Computed values

Y8Si3Te4Se [R-3m] by r2SCAN meta-GGA => average DOS within approximately ±0.4 eV of the Fermi level 0.275 states/eV per atom
Co1 Cu1 Ni2 [P4/mmm, tetragonal], neutral vacancy on the Co sublattice, supercell size: 32 atoms by DFT (PBEsol) => average DOS within approximately ±0.4 eV of the Fermi level 1.057 states/eV per atom, spin polarization P close to the Fermi level -54.17 %, total magnetization of the cell 20.33 μB, maximum atom-resolved spin moment 1.754 μB
Sc4IrAl3 [Pmmm], neutral Al vacancy (next to 6 Al and 8 Sc), 32-atom cell by DFT (PBEsol) => average DOS within approximately ±0.4 eV of the Fermi level 0.507 states/eV per atom
SnSi3C2Ge2 [P3m1], Bi substituting for Si (next to 3 C and 1 Ge), 1 in 12 by AM05 => average DOS within approximately ±0.4 eV of the Fermi level 0.114 states/eV per atom
HfZrCu6 [Pmm2], neutral Zr vacancy, 32-atom cell by r2SCAN meta-GGA => average DOS within approximately ±0.4 eV of the Fermi level 0.476 states/eV per atom
Ag3 Cu1 [P4/nmm, tetragonal], Au replacing Cu, doped with 25% gold by r2SCAN meta-GGA => average DOS within approximately ±0.4 eV of the Fermi level 0.263 states/eV per atom
RhPd3As8 [R-3] by r2SCAN+D3(BJ)-ATM+SOC => average DOS within approximately ±0.4 eV of the Fermi level 0.303 states/eV per atom
Ag1 Hf1 Pd14 [P4/mmm, tetragonal], neutral vacancy on the Pd sublattice (site 1 of 5), supercell size: 32 atoms by r2SCAN meta-GGA => average DOS within approximately ±0.4 eV of the Fermi level 1.006 states/eV per atom